DFT results

With PET-OMat-S (machine-learned potential), we obtain for HfTi$_5$N$_6$ in P2/m an isotropic shear modulus μ (Hill approximation) of 150.6 GPa, a Hill Young's modulus E$_H$ of 379.4 GPa and an isotropic Poisson ratio (VRH) of 0.260.
With MACE-MPA-0 (machine-learned potential), we obtain for HfNb2CN2 in P-3m1 an isotropic shear modulus μ (Hill approximation) of 122.0 GPa, a Hill Young's modulus E$_H$ of 317.8 GPa, a C$_{11}$ of 420.8 GPa, a C$_{12}$ of 185.7 GPa, a C$_{13}$ of 202.6 GPa and a C$_{33}$ of 386.8 GPa.
With PBE+D3(BJ), we obtain for BiSbSeTe$_2$ in R3m an isotropic shear modulus μ (Hill approximation) of 24.87 GPa, a Hill Young's modulus E$_H$ of 61.87 GPa, a C$_{11}$ of 81.92 GPa, a C$_{12}$ of 21.45 GPa and a C$_{13}$ of 27.99 GPa.
With PET-OMat-S (machine-learned potential), we obtain for IrNi$_3$Ge$_2$Si$_2$ in Pm an isotropic shear modulus μ (Hill approximation) of 64.19 GPa, a Hill Young's modulus E$_H$ of 169.6 GPa, an ω$_{max}$(Γ) of the simulation cell of 397.7 cm-1, an isotropic Poisson ratio (VRH) of 0.321, a v$_L$ (polycrystal) of 5.283 km s⁻¹ and an isotropic aggregate V$_S$ of 2.714 km s⁻¹.
Calculations on HfTiB2 in Pmn21 with PET-OMat-S (machine-learned potential) yield an isotropic shear modulus μ (Hill approximation) of 156.5 GPa and a Hill Young's modulus E$_H$ of 367.6 GPa.
With PET-OMat-S (machine-learned potential), we obtain for Fe4Co2NiPd in Pmma (remark: doubtful: it relaxed to a cell whose proportions differ from the given one's by over 8%) an isotropic shear modulus μ (Hill approximation) of 51.46 GPa, a Hill Young's modulus E$_H$ of 140.4 GPa, an ω$_{max}$(Γ) of the simulation cell of 275.7 cm-1, an E$_{mix}$ (ref. Fe$_2$CoNi and Fe$_2$CoPd, both Pmma) of 32.03 meV atom⁻¹, an isotropic Poisson ratio (VRH) of 0.364 and a v$_L$ (polycrystal) of 5.263 km s⁻¹.
Calculations on Cd$_4$Zn$_2$Te$_5$S in P1 with PET-MAD-S 1.6+D3(BJ) (machine-learned potential) yield an isotropic shear modulus μ (Hill approximation) of 16.90 GPa, a Hill Young's modulus E$_H$ of 45.09 GPa, an ω$_{max}$(Γ) of the simulation cell of 281.2 cm-1, an E$_{mix}$ (ref. Cd$_2$ZnTe$_3$ and Cd$_2$ZnS$_3$, both C2) of 17.71 meV atom⁻¹, an isotropic Poisson ratio (VRH) of 0.334 and a v$_L$ (polycrystal) of 3.449 km s⁻¹.
With PET-OMat-S (machine-learned potential), we obtain for Ti4CN3 in P4/mmm an isotropic shear modulus μ (Hill approximation) of 173.8 GPa, a Hill Young's modulus E$_H$ of 427.5 GPa, a C$_{11}$ of 488.4 GPa, a C$_{12}$ of 171.0 GPa, a C$_{13}$ of 135.2 GPa and a C$_{33}$ of 515.6 GPa.